crystal, case, functional, remark, result
bare AlN(10-10), "Cl atom (in Cl3Ti; bonded to Ti) of the adsorbed product of the step TiCl4 → TiCl3* + Cl*, coverage 1.08 per nm²", r2SCAN ΔSCF on r2SCAN+rVV10 geometries, "its lab check passed, but had no case like this; the product may have lower forms", "Cl 2p3/2 BE (vs. E_vac of the adsorbate-free surface, one-point calibration to experiment) 202.96 eV"
F/a-Al2O3 at 7.2 F atoms nm⁻², "Cl atom (bonded to Si; one of 2 alike) of intact adsorbed SiHCl3, coverage 0.90 per nm²", PBEsol ΔSCF on r2SCAN+rVV10 geometries, "its lab check passed, but had no case like this; one small patch, and a learned potential made the glass; the surface is metastable, as it has a lower form; at best metastable, as a reacted form is lower", "Cl 2p3/2 BE (vs. E_vac of the adsorbate-free surface, one-point calibration to experiment) 206.48 eV"
Pt(111) (clean surface), "Cl atom (in AlCl2; bonded to Al) of the adsorbed product of the step AlCl3 → AlCl2* + Cl*, coverage 0.94 per nm²", PBEsol ΔSCF on r2SCAN+rVV10 geometries, "its lab check passed, but had no case like this; the program warned about the relaxation's electronic state; the product may have lower forms", Cl 2p3/2 core-level binding energy relative to E_F (calibrated against one experimental peak) 198.21 eV
clean (111)-oriented Cu2O surface, "Cl atom (bonded to 2 Cu of the surface; one of 2 alike) of reacted Si2Cl6 (split into Cl4Si2 (on Cu and O) and 2 × Cl (on Cu)), coverage 0.81 per nm²", PBEsol ΔSCF on r2SCAN+rVV10 geometries, "its lab check passed, but had no case like this; another termination may be more stable; the surface is metastable, as it has a lower form; other products may be lower", "Cl 2p3/2 BE (vs. E_vac of the adsorbate-free surface, one-point calibration to experiment) 203.17 eV"
hydroxyl-covered monoclinic ZrO2(-111) with a bridging OH density of 4.5 × 10¹⁴ cm⁻², "Cl atom (bonded to 2 F, and to O of the surface) of intact adsorbed ClF3, coverage 0.75 per nm²", r2SCAN ΔSCF on r2SCAN+rVV10 geometries, "its lab check passed, but had no case like this; at best metastable, as a reacted form is lower; less sure, as electrons probably drifted into a level that the hole pulls down", "Cl 2p3/2 BE (vs. E_vac of the adsorbate-free surface, one-point calibration to experiment) 208.11 eV"
chlorine-terminated silicon (111) with one chlorine atom on each outermost silicon atom, "Cl atom (bonded to Si of the surface) of reacted ClF3 (split into Cl (on Si), 2 × F (on Si) and Cl2FSi (with Cl2Si from the slab, with no bond to the surface)), coverage 0.87 per nm²", PBEsol ΔSCF on r2SCAN+rVV10 geometries, other products may be lower, "Cl 2p3/2 BE (vs. E_vac of the adsorbate-free surface, one-point calibration to experiment) 204.36 eV"
am-HfO2 with a surface OH concentration of 6.7 per nm², "Cl atom (in CH3Cl2Si; bonded to Si; one of 2 alike) of reacted SiMeCl3 (split into CH3Cl2Si (on O) and Cl (on Hf)), coverage 0.84 per nm²", HSE06 ΔSCF on r2SCAN+rVV10 geometries, "its lab check passed, but had no case like this; one small patch, and a learned potential made the glass; other products may be lower", "Cl 2p3/2 BE (vs. E_vac of the adsorbate-free surface, one-point calibration to experiment) 204.88 eV"
clean (100)-oriented TiN surface, "Cl atom (in ClGa; bonded to Ga, and to Ti of the surface) of reacted GaCl3 (split into ClGa (on Ti) and 2 × Cl (on Ti)), coverage 0.86 per nm²", PBEsol ΔSCF on r2SCAN+rVV10 geometries, "its lab check passed, but had no case like this; other products may be lower", Cl 2p3/2 core-level binding energy relative to E_F (calibrated against one experimental peak) 198.57 eV